First-principles data

Formula  Space group  Functional  Remark  Result
ZrRuCoMg  F4̄3m, No. 216  DFT (r2SCAN)  -  density of electronic states g(E) within roughly 0.2 eV on either side of the Fermi level 0.742 states/eV per atom; ⟨vF⟩ 4.055 10⁵ m/s; Hill-averaged shear modulus GH 69.04 GPa; E_Hill 179.6 GPa; ν (Hill average) 0.301; polycrystalline longitudinal sound velocity 5.686 km/s
Ni₄BGe  P4/mmm, No. 123  DFT (LDA)  -  density of electronic states g(E) within roughly 0.2 eV on either side of the Fermi level 0.382 states/eV per atom
CuIrCl₆  C2/m, No. 12  optPBE-vdW  -  density of electronic states g(E) within roughly 0.2 eV on either side of the Fermi level 1.089 states/eV per atom
FeGaSn  Pmmm, No. 47  DFT-PBEsol  not the ground state; doubtful  density of electronic states g(E) within roughly 0.2 eV on either side of the Fermi level 0.784 states/eV per atom; ⟨vF⟩ 3.993 10⁵ m/s